With r2SCAN+rVV10, we obtain for the etch step (*O)SiF3 + HF(g) → *OH + SiF4(g) (HF breaking the last Si-O back bond; once the site has reacted with 1 HF) on F/SiO$_2$(0001) (α-quartz, F coverage 9.7 nm⁻²) (1.44 nm² surface cell) a Si-F distance at the transition state (a bond that the reaction forms) of 1.90 Å, a O-H distance at the transition state (a bond that the reaction forms) of 1.20 Å, a scissile F–H bond length in the transition structure of 1.17 Å, a scissile Si–O bond length in the transition structure of 1.75 Å and a TS imag. freq. (lower limit) of 773 cm^-1.

With r2SCAN+rVV10, we obtain for the etch step (*Si)2(*SiF)Si• + PF5(g) → (*Si)2(*SiF)SiF + PF4(g) (the dangling bond taking F from PF5) on (2×1)-reconstructed Si(100) carrying one F on every dimer atom (1.18 nm² surface cell) (remark: its electronic state is in doubt) a Si-F separation at the saddle point (bond formed in the reaction) of 1.75 Å, a F-P separation at the saddle point (bond broken in the reaction) of 2.14 Å and a lower-bound estimate of the imaginary harmonic frequency at the transition state of 76 cm^-1.